NbPt3, slab cut parallel to the (100) plane, about 9 Å thick, with Au for the outermost Pt
functional: PBEsol
mean distance to the nearest neighbour: 2.708 Å
height between the outermost atoms: 7.281 Å
distance from a replaced site to the nearest atom of the rest of the film: 2.779 Å

HfCrAl4 (Pmma)
functional: HSE06
density of states within about 0.4 eV of the Fermi level: 0.330 states/eV per atom
spin polarisation near the Fermi level: -31.64 %
largest spin moment on one atom: 2.525 μB

Zr3Pt2AuAl3 (P-62m), (10-10) slab, 5.9 Å film
functional: LDA
density of states within about 0.2 eV of the Fermi level: 0.692 states/eV per atom

Sb4Se3 (R-3m), tellurium atom occupying a selenium lattice site (site 3 of 3), 16.7% Te
functional: HSE06+D3(BJ)
density of states within about 0.4 eV of the Fermi level: 0.071 states/eV per atom